HSE06 hybrid DFT run on 4H-silicon carbide, pair made of a carbon vacancy and antisite silicon on the carbon sublattice, lowest formation energy configuration for each q (remark: not checked against measurements) finished: relaxation volume for q = +2, EF at the VBM = 14.1 Å3, relaxation volume of the defect with charge +2, electron chemical potential at the CBM = 14.9 Å3, change in formation energy per unit tensile biaxial strain in the (001) plane for charge state +2 with the Fermi level at the valence band maximum = -357 meV/%, dE_f/dε for uniaxial stress ∥ [100] (ε > 0 in tension, q = +2, EF = E_VBM, min. over orientations) = -202 meV/%, max. dE_f/dε over orientations (uniaxial stress ∥ [100], tensile ε > 0, q = +2, EF = E_VBM) = -65 meV/%